Relaxed structures from a DFT study of a vacancy of Mo beside O on Se's site in free-standing monolayer 2H-MoSe2

They can include metastable forms and reference structures, such as a clean host or a free molecule. Learned potentials proposed many of the starting structures, and made any amorphous part.

A slab (Mo35OSe71, charge -1, net moment 1 μB), relaxed in HSE06:
107
Lattice="19.6876 0 0 -9.8438 17.05 0 0 0 19" pbc="T T F"
Se 0 2.195 7.63
Se -1.66 4.859 7.931
Se 1.66 4.859 7.932
Se 3.164 1.89 7.992
Se 6.506 1.88 8.037
Se 9.843 1.884 8.048
Se 13.18 1.88 8.036
Se 16.522 1.891 7.989
Se 4.904 4.72 8.013
Se 8.193 4.701 8.043
Se 11.494 4.702 8.043
Se 14.783 4.72 8.013
Se 6.554 7.549 8.037
Se 9.844 7.53 8.046
Se 13.133 7.549 8.037
Se -3.291 7.629 8.004
Se 3.29 7.629 8.005
Se 0 7.684 7.972
Se -4.935 10.435 8.034
Se 4.935 10.434 8.034
Se 8.194 10.359 8.042
Se 11.494 10.359 8.042
Se -1.651 10.482 8.022
Se 1.651 10.482 8.022
Se 9.844 13.126 8.003
Se -6.613 13.253 8.026
Se -3.319 13.295 8.044
Se 0 13.309 8.039
Se 3.319 13.295 8.043
Se 6.613 13.253 8.025
Se -5.052 16.105 8.029
Se 5.052 16.105 8.028
Se -8.541 16.109 8.105
Se -1.68 16.125 8.052
Se 1.68 16.125 8.051
Se 8.541 16.109 8.102
Mo -1.482 2.944 9.515
Mo 1.479 2.944 9.515
Mo -3.277 5.725 9.64
Mo 3.277 5.725 9.64
Mo 0 5.777 9.587
Mo -6.758 17.015 9.65
Mo 6.759 17.017 9.648
Mo 6.472 0 9.684
Mo 9.844 0.003 9.692
Mo 13.215 0 9.683
Mo 4.835 2.826 9.657
Mo 8.172 2.814 9.691
Mo 11.515 2.814 9.691
Mo 14.852 2.826 9.656
Mo 9.844 5.64 9.694
Mo 6.539 5.651 9.68
Mo 13.148 5.651 9.68
Mo -4.921 8.533 9.678
Mo 4.921 8.533 9.678
Mo 8.195 8.473 9.692
Mo 11.493 8.473 9.692
Mo -1.642 8.575 9.653
Mo 1.642 8.575 9.653
Mo 9.844 11.278 9.692
Mo -3.3 11.393 9.682
Mo 0 11.41 9.676
Mo 3.299 11.393 9.682
Mo 6.576 11.356 9.689
Mo 13.112 11.356 9.689
Mo 8.303 14.104 9.681
Mo 11.385 14.104 9.683
Mo -4.993 14.22 9.684
Mo -1.663 14.232 9.688
Mo 1.663 14.232 9.688
Mo 4.994 14.22 9.682
O 0 2.218 10.508
Se 3.042 1.917 11.235
Se 16.644 1.917 11.235
Se -1.592 4.771 11.243
Se 1.591 4.771 11.243
Se -8.558 16.14 11.229
Se 8.558 16.141 11.229
Se 6.472 1.888 11.322
Se 9.844 1.885 11.337
Se 13.216 1.887 11.321
Se 4.864 4.714 11.308
Se 8.18 4.703 11.337
Se 11.507 4.703 11.336
Se 14.823 4.713 11.308
Se 6.538 7.543 11.333
Se 9.844 7.531 11.342
Se 13.149 7.543 11.332
Se -3.264 7.596 11.311
Se 0 7.619 11.288
Se 3.263 7.596 11.311
Se -4.926 10.425 11.334
Se 4.926 10.425 11.333
Se 8.189 10.361 11.342
Se 11.498 10.361 11.342
Se -1.644 10.454 11.32
Se 1.644 10.454 11.32
Se -6.613 13.26 11.346
Se -3.322 13.292 11.327
Se 0 13.297 11.33
Se 3.323 13.292 11.326
Se 6.613 13.261 11.345
Se -5.081 16.124 11.317
Se -1.688 16.126 11.326
Se 1.689 16.126 11.326
Se 5.082 16.125 11.315
Se 9.843 13.135 11.37

A slab (Mo35OSe71, charge +2), relaxed in rev-vdW-DF2:
107
Lattice="19.8217 0 0 -9.9108 17.1661 0 0 0 19" pbc="T T F"
Se -0.001 2.094 7.649
Se 1.673 4.85 7.902
Se -1.673 4.85 7.902
Se 0 7.699 7.928
Se 9.912 13.299 7.941
Se 3.235 1.909 7.953
Se 6.58 1.904 7.99
Se 9.911 1.909 8.003
Se 13.242 1.904 7.991
Se 16.588 1.908 7.956
Se 8.259 4.748 7.992
Se 11.563 4.748 7.992
Se 4.959 4.758 7.965
Se 14.863 4.757 7.966
Se 6.607 7.608 7.983
Se 9.911 7.599 7.994
Se 13.214 7.608 7.983
Se -3.317 7.66 7.957
Se 3.317 7.66 7.957
Se -4.966 10.497 7.986
Se -1.659 10.528 7.972
Se 1.659 10.528 7.972
Se 4.966 10.497 7.986
Se 8.258 10.455 7.986
Se 11.563 10.454 7.986
Se -6.612 13.332 7.964
Se 6.612 13.333 7.966
Se -3.32 13.373 7.989
Se 0 13.385 7.992
Se 3.32 13.373 7.989
Se -5.01 16.217 7.984
Se -1.668 16.232 7.998
Se 1.669 16.232 7.999
Se 5.012 16.219 7.986
Se -8.426 16.214 8.079
Se 8.426 16.213 8.082
Mo -1.496 2.914 9.525
Mo 1.495 2.912 9.524
Mo 4.895 2.852 9.645
Mo 14.926 2.852 9.646
Mo -3.312 5.74 9.619
Mo 3.312 5.74 9.618
Mo 0 5.778 9.577
Mo -1.654 8.608 9.631
Mo 1.654 8.607 9.63
Mo 8.287 14.224 9.649
Mo 11.537 14.225 9.65
Mo -6.706 17.158 9.639
Mo 6.707 17.158 9.643
Mo 6.564 0.009 9.664
Mo 9.911 0.007 9.673
Mo 13.258 0.009 9.666
Mo 8.238 2.851 9.672
Mo 11.584 2.851 9.673
Mo 6.599 5.702 9.658
Mo 9.911 5.696 9.671
Mo 13.222 5.702 9.659
Mo 4.961 8.581 9.654
Mo 8.253 8.556 9.664
Mo 11.569 8.556 9.664
Mo 14.86 8.581 9.654
Mo 6.629 11.438 9.661
Mo 9.911 11.421 9.659
Mo 13.192 11.437 9.66
Mo -3.314 11.46 9.656
Mo 0 11.467 9.652
Mo 3.314 11.46 9.657
Mo -4.997 14.312 9.658
Mo -1.668 14.324 9.666
Mo 1.669 14.324 9.666
Mo 4.997 14.313 9.659
O -0.001 2.193 10.538
Se -8.466 16.24 11.211
Se 8.465 16.239 11.213
Se 3.129 1.93 11.267
Se 6.55 1.912 11.334
Se 9.91 1.91 11.346
Se 13.271 1.911 11.336
Se 16.694 1.931 11.27
Se -1.612 4.779 11.255
Se 1.612 4.777 11.254
Se 4.919 4.757 11.318
Se 8.247 4.754 11.345
Se 11.575 4.754 11.346
Se 14.902 4.758 11.319
Se -3.291 7.633 11.311
Se 0 7.646 11.294
Se 3.291 7.632 11.311
Se 6.595 7.607 11.337
Se 9.911 7.604 11.341
Se 13.227 7.607 11.337
Se -4.961 10.49 11.329
Se -1.653 10.503 11.321
Se 1.653 10.503 11.321
Se 4.961 10.49 11.329
Se 8.261 10.458 11.338
Se 11.562 10.458 11.338
Se -6.62 13.345 11.349
Se 6.621 13.346 11.349
Se -3.326 13.367 11.333
Se 0 13.371 11.331
Se 3.326 13.367 11.334
Se -5.037 16.226 11.324
Se -1.676 16.228 11.34
Se 1.675 16.228 11.34
Se 5.036 16.225 11.326
Se 9.911 13.302 11.351

A slab (Mo35OSe71, charge +1, net moment 1 μB), relaxed in rev-vdW-DF2:
107
Lattice="19.8217 0 0 -9.9108 17.1661 0 0 0 19" pbc="T T F"
Se 0 2.152 7.63
Se -1.677 4.869 7.904
Se 1.677 4.869 7.904
Se 0 7.713 7.937
Se 3.223 1.904 7.958
Se 6.571 1.902 8.003
Se 9.911 1.906 8.013
Se 13.251 1.902 8.003
Se 16.599 1.904 7.958
Se 8.256 4.744 8.005
Se 11.566 4.744 8.005
Se 4.953 4.757 7.976
Se 14.869 4.757 7.976
Se 6.605 7.606 7.998
Se 9.911 7.593 8.006
Se 13.217 7.606 7.998
Se -3.316 7.668 7.969
Se 3.316 7.668 7.969
Se 8.254 10.444 8.002
Se 11.567 10.444 8.002
Se -4.967 10.499 7.998
Se -1.661 10.538 7.985
Se 1.661 10.538 7.985
Se 4.967 10.499 7.997
Se -6.63 13.336 7.983
Se 6.63 13.335 7.983
Se 9.911 13.261 7.963
Se -3.328 13.378 8.004
Se 0 13.39 8.003
Se 3.328 13.378 8.004
Se -5.038 16.217 7.999
Se -1.677 16.234 8.012
Se 1.677 16.234 8.012
Se 5.039 16.217 8
Se -8.478 16.21 8.085
Se 8.478 16.209 8.085
Mo -1.496 2.931 9.517
Mo 1.496 2.931 9.517
Mo -3.31 5.749 9.629
Mo 3.31 5.749 9.629
Mo 0 5.789 9.578
Mo -1.654 8.616 9.641
Mo 1.654 8.616 9.641
Mo -6.746 17.155 9.646
Mo 6.746 17.155 9.647
Mo 6.546 0.007 9.674
Mo 9.911 0.007 9.682
Mo 13.275 0.007 9.674
Mo 8.236 2.846 9.682
Mo 11.586 2.846 9.682
Mo 4.882 2.851 9.651
Mo 14.939 2.851 9.651
Mo 6.594 5.697 9.669
Mo 9.911 5.691 9.682
Mo 13.228 5.697 9.669
Mo 8.254 8.546 9.677
Mo 11.567 8.546 9.678
Mo -4.958 8.585 9.665
Mo 4.958 8.585 9.665
Mo 6.624 11.434 9.675
Mo 9.911 11.39 9.675
Mo 13.198 11.434 9.675
Mo -3.319 11.464 9.668
Mo 0 11.475 9.663
Mo 3.319 11.464 9.668
Mo 8.311 14.216 9.666
Mo 11.51 14.216 9.667
Mo -5.009 14.313 9.67
Mo -1.67 14.327 9.676
Mo 1.669 14.327 9.676
Mo 5.009 14.313 9.67
O 0 2.205 10.525
Se -8.507 16.242 11.227
Se 8.507 16.242 11.227
Se 3.105 1.929 11.268
Se 6.538 1.91 11.339
Se 13.284 1.91 11.34
Se 16.716 1.929 11.268
Se -1.61 4.785 11.257
Se 1.61 4.785 11.257
Se 4.912 4.754 11.326
Se 14.909 4.754 11.326
Se -3.289 7.638 11.322
Se 3.289 7.638 11.321
Se 6.591 7.603 11.345
Se 13.231 7.603 11.345
Se 0 7.652 11.3
Se -4.959 10.491 11.343
Se -1.654 10.511 11.33
Se 1.654 10.511 11.33
Se 4.959 10.491 11.343
Se -3.332 13.374 11.341
Se 0 13.377 11.342
Se 3.332 13.374 11.341
Se -5.065 16.231 11.328
Se -1.684 16.232 11.345
Se 1.684 16.232 11.345
Se 5.065 16.23 11.328
Se 9.911 1.906 11.354
Se 8.243 4.748 11.353
Se 11.578 4.748 11.353
Se 9.911 7.596 11.354
Se 8.253 10.446 11.352
Se 11.568 10.446 11.352
Se -6.633 13.345 11.36
Se 6.633 13.345 11.36
Se 9.911 13.267 11.37

A slab (Mo35OSe71, net moment 2 μB), relaxed in rev-vdW-DF2:
107
Lattice="19.8217 0 0 -9.9108 17.1661 0 0 0 19" pbc="T T F"
Se 0.001 2.092 7.661
Se -1.674 4.839 7.909
Se 1.674 4.838 7.909
Se 0 7.688 7.932
Se 9.911 13.308 7.947
Se 3.234 1.901 7.965
Se 6.58 1.907 7.991
Se 9.911 1.91 8.002
Se 13.241 1.907 7.99
Se 16.588 1.901 7.962
Se 4.955 4.757 7.971
Se 8.257 4.754 7.995
Se 11.565 4.754 7.995
Se 14.867 4.757 7.97
Se 6.606 7.615 7.987
Se 9.911 7.608 7.992
Se 13.215 7.616 7.987
Se -3.313 7.655 7.96
Se 3.313 7.654 7.96
Se -4.959 10.494 7.98
Se -1.657 10.52 7.972
Se 1.656 10.52 7.971
Se 4.958 10.493 7.979
Se 8.255 10.464 7.984
Se 11.567 10.465 7.984
Se -6.612 13.337 7.972
Se 6.611 13.336 7.971
Se -3.312 13.365 7.984
Se 0 13.374 7.985
Se 3.312 13.365 7.983
Se -8.351 16.209 8.009
Se -4.986 16.214 7.982
Se -1.662 16.226 7.994
Se 1.661 16.226 7.993
Se 4.985 16.214 7.98
Se 8.349 16.206 8.005
Mo -1.499 2.91 9.53
Mo 1.499 2.91 9.532
Mo 4.898 2.852 9.646
Mo 14.924 2.852 9.644
Mo -3.309 5.741 9.624
Mo 3.309 5.741 9.625
Mo 0 5.77 9.579
Mo -1.652 8.602 9.63
Mo 1.651 8.602 9.63
Mo 0 11.461 9.648
Mo 8.29 14.266 9.633
Mo 11.531 14.267 9.634
Mo -6.686 17.133 9.64
Mo 6.686 17.133 9.636
Mo 6.581 0.006 9.66
Mo 9.911 0.004 9.668
Mo 13.241 0.005 9.659
Mo 8.241 2.853 9.669
Mo 11.581 2.853 9.669
Mo 6.596 5.707 9.659
Mo 9.911 5.706 9.669
Mo 13.226 5.707 9.658
Mo -4.954 8.585 9.651
Mo 4.953 8.585 9.652
Mo 8.257 8.564 9.661
Mo 11.565 8.564 9.661
Mo 6.61 11.433 9.654
Mo 9.911 11.421 9.651
Mo 13.211 11.434 9.655
Mo -3.31 11.454 9.652
Mo 3.31 11.454 9.651
Mo -4.976 14.308 9.652
Mo -1.66 14.316 9.66
Mo 1.66 14.316 9.659
Mo 4.976 14.308 9.65
O 0 2.2 10.546
Se -8.393 16.249 11.237
Se 8.393 16.25 11.234
Se 3.13 1.918 11.264
Se 6.553 1.909 11.329
Se 9.911 1.908 11.339
Se 13.269 1.909 11.328
Se 16.691 1.917 11.262
Se -1.614 4.773 11.258
Se 1.614 4.774 11.259
Se 4.921 4.757 11.317
Se 8.247 4.759 11.339
Se 11.575 4.758 11.338
Se 14.901 4.756 11.316
Se -3.29 7.632 11.311
Se 0 7.638 11.292
Se 3.29 7.633 11.312
Se 6.595 7.617 11.33
Se 9.911 7.615 11.337
Se 13.226 7.616 11.329
Se -4.955 10.491 11.327
Se -1.652 10.499 11.316
Se 1.652 10.499 11.316
Se 4.955 10.491 11.327
Se 8.257 10.474 11.329
Se 11.564 10.474 11.329
Se 9.91 13.325 11.326
Se -6.626 13.353 11.324
Se -3.319 13.361 11.326
Se 0 13.362 11.327
Se 3.318 13.361 11.325
Se 6.626 13.354 11.323
Se -5.007 16.22 11.318
Se -1.669 16.221 11.333
Se 1.669 16.221 11.332
Se 5.008 16.22 11.316

A slab (Mo35OSe71, charge -1, net moment 1 μB), relaxed in rev-vdW-DF2:
107
Lattice="19.8217 0 0 -9.9108 17.1661 0 0 0 19" pbc="T T F"
Se 0.002 2.214 7.59
Se -1.681 4.866 7.914
Se 1.681 4.865 7.914
Se 3.225 1.883 7.979
Se 6.577 1.899 8.02
Se 9.911 1.904 8.034
Se 13.245 1.899 8.02
Se 16.599 1.884 7.978
Se 4.952 4.753 7.996
Se 8.256 4.751 8.027
Se 11.566 4.751 8.026
Se 14.87 4.753 7.996
Se 6.606 7.617 8.022
Se 9.911 7.609 8.029
Se 13.216 7.617 8.022
Se -3.316 7.667 7.987
Se 0 7.709 7.951
Se 3.315 7.666 7.987
Se -4.962 10.501 8.017
Se -1.658 10.53 8.005
Se 1.658 10.53 8.005
Se 4.962 10.502 8.018
Se 8.257 10.468 8.032
Se 11.565 10.467 8.032
Se -6.632 13.35 8.033
Se 6.632 13.35 8.032
Se 9.911 13.303 8.008
Se -3.318 13.367 8.026
Se 0 13.378 8.021
Se 3.317 13.367 8.025
Se -4.989 16.203 8.018
Se -1.664 16.223 8.031
Se 1.664 16.222 8.03
Se 4.99 16.203 8.017
Se -8.416 16.238 8.12
Se 8.417 16.24 8.12
Mo -1.494 2.932 9.513
Mo 1.498 2.931 9.515
Mo -3.309 5.752 9.646
Mo 0 5.787 9.584
Mo 3.308 5.751 9.647
Mo 6.576 0.002 9.694
Mo 9.911 0.001 9.701
Mo 13.246 0.002 9.694
Mo 4.892 2.847 9.665
Mo 8.238 2.848 9.698
Mo 11.584 2.848 9.698
Mo 14.931 2.846 9.664
Mo 6.592 5.704 9.687
Mo 9.911 5.701 9.7
Mo 13.23 5.703 9.686
Mo -4.951 8.589 9.685
Mo -1.651 8.609 9.657
Mo 1.651 8.609 9.658
Mo 4.951 8.589 9.685
Mo 8.255 8.559 9.7
Mo 11.566 8.559 9.7
Mo 6.606 11.433 9.7
Mo 9.911 11.413 9.706
Mo 13.216 11.432 9.7
Mo -3.31 11.455 9.69
Mo 0 11.465 9.683
Mo 3.31 11.456 9.69
Mo 8.314 14.25 9.71
Mo -4.974 14.309 9.699
Mo -1.659 14.314 9.697
Mo 1.659 14.314 9.697
Mo 4.974 14.309 9.699
Mo 11.506 14.251 9.711
Mo -6.689 17.109 9.671
Mo 6.691 17.108 9.67
O 0 2.199 10.506
Se 3.1 1.919 11.264
Se 16.725 1.919 11.262
Se 4.912 4.749 11.338
Se 14.91 4.749 11.337
Se -1.609 4.775 11.26
Se 1.608 4.775 11.26
Se -3.286 7.633 11.34
Se 0 7.639 11.313
Se 3.286 7.633 11.34
Se -1.65 10.499 11.349
Se 1.65 10.499 11.349
Se -8.374 16.228 11.315
Se 8.374 16.228 11.313
Se 6.542 1.91 11.356
Se 9.912 1.907 11.368
Se 13.281 1.91 11.355
Se 8.243 4.754 11.366
Se 11.579 4.754 11.366
Se 6.59 7.61 11.361
Se 9.911 7.607 11.372
Se 13.232 7.609 11.361
Se -4.951 10.488 11.367
Se 4.951 10.488 11.367
Se 8.251 10.464 11.373
Se 11.571 10.463 11.373
Se -6.622 13.345 11.375
Se 6.621 13.346 11.375
Se 9.911 13.297 11.41
Se -3.315 13.36 11.367
Se 0 13.363 11.364
Se 3.315 13.36 11.367
Se -5.01 16.222 11.362
Se -1.67 16.223 11.366
Se 1.671 16.223 11.366
Se 5.011 16.222 11.361

A slab (Mo35OSe71, charge -2, net moment 2 μB), relaxed in rev-vdW-DF2:
107
Lattice="19.8217 0 0 -9.9108 17.1661 0 0 0 19" pbc="T T F"
Se -0.001 2.195 7.606
Se -1.679 4.861 7.922
Se 1.678 4.861 7.922
Se 3.221 1.879 7.998
Se 6.576 1.9 8.028
Se 9.91 1.904 8.038
Se 13.245 1.901 8.027
Se 16.598 1.88 7.996
Se 4.948 4.756 8.004
Se 8.254 4.753 8.034
Se 11.567 4.753 8.034
Se 14.873 4.757 8.004
Se 6.604 7.62 8.03
Se 9.911 7.613 8.036
Se 13.217 7.62 8.03
Se -3.312 7.664 7.997
Se 0 7.703 7.963
Se 3.312 7.664 7.997
Se -4.956 10.498 8.023
Se -1.655 10.524 8.012
Se 1.655 10.524 8.012
Se 4.956 10.498 8.023
Se 8.256 10.474 8.037
Se 11.566 10.474 8.037
Se -6.612 13.342 8.028
Se 6.613 13.342 8.028
Se 9.912 13.317 8.012
Se -3.307 13.359 8.028
Se 0 13.372 8.024
Se 3.307 13.36 8.028
Se -4.968 16.196 8.014
Se -1.658 16.218 8.033
Se 1.658 16.218 8.032
Se 4.969 16.196 8.012
Se -8.356 16.212 8.106
Se 8.354 16.211 8.099
Mo -1.496 2.943 9.531
Mo 1.492 2.943 9.532
Mo 0 5.785 9.599
Mo 9.911 -0.001 9.705
Mo 8.24 2.848 9.703
Mo 11.581 2.848 9.703
Mo 4.894 2.853 9.673
Mo 14.926 2.854 9.672
Mo 6.591 5.706 9.694
Mo 9.911 5.705 9.706
Mo 13.23 5.706 9.694
Mo -3.307 5.754 9.658
Mo 3.306 5.753 9.658
Mo -4.948 8.59 9.692
Mo -1.65 8.609 9.667
Mo 1.65 8.609 9.667
Mo 4.948 8.59 9.692
Mo 8.254 8.565 9.705
Mo 11.567 8.565 9.705
Mo -6.597 11.432 9.704
Mo 6.597 11.432 9.703
Mo 9.911 11.423 9.707
Mo -3.304 11.451 9.696
Mo 0 11.462 9.689
Mo 3.304 11.452 9.696
Mo 11.539 14.249 9.701
Mo -4.958 14.303 9.7
Mo -1.654 14.31 9.701
Mo 1.654 14.31 9.701
Mo 4.959 14.304 9.699
Mo 8.284 14.25 9.699
Mo -6.646 17.104 9.673
Mo 6.646 17.107 9.671
Mo -3.324 17.161 9.698
Mo 3.324 17.161 9.697
O 0 2.168 10.484
Se 3.107 1.909 11.269
Se 16.712 1.91 11.269
Se -1.611 4.776 11.282
Se 1.61 4.777 11.282
Se 4.911 4.751 11.346
Se 14.91 4.752 11.346
Se -3.285 7.634 11.349
Se 0 7.638 11.324
Se 3.285 7.634 11.349
Se -8.352 16.227 11.289
Se 8.355 16.231 11.283
Se 6.544 1.908 11.358
Se 9.911 1.905 11.372
Se 13.277 1.908 11.358
Se 8.243 4.755 11.37
Se 11.578 4.755 11.37
Se 6.59 7.614 11.366
Se 9.911 7.613 11.376
Se 13.231 7.614 11.366
Se -4.947 10.488 11.374
Se -1.647 10.497 11.358
Se 1.648 10.497 11.358
Se 4.947 10.488 11.373
Se 8.252 10.474 11.374
Se 11.57 10.474 11.375
Se -6.611 13.345 11.376
Se 6.612 13.347 11.375
Se 9.91 13.323 11.394
Se -3.307 13.355 11.372
Se 0 13.359 11.371
Se 3.308 13.356 11.372
Se -4.989 16.213 11.369
Se -1.665 16.219 11.371
Se 1.665 16.219 11.371
Se 4.991 16.214 11.367
